Q: What does r2SCAN meta-GGA give for Bi on Si's site in beta-Si3N4 (P63/m) (net spin 0 μB at charge -1 and 1 μB at charge -2) (remark: it has rearranged away from the named sites; such values missed their lab check)?
A: The photoluminescence linewidth at 0 K for recombination of a valence-band hole with the defect in charge state -2 is 0.51 eV.

Task: estimate the HSE06 hybrid DFT result for interstitial Ta in monoclinic HfO2 (P21/c) (net spin 0 μB at charge +3 and 1 μB at charge +2) (remark: the spin is unsure; a lower electronic state was found; the host also self-traps holes; such values missed their lab check).
Answer: photoluminescence linewidth at 0 K for recombination of a valence-band hole with the defect in charge state +2 0.47 eV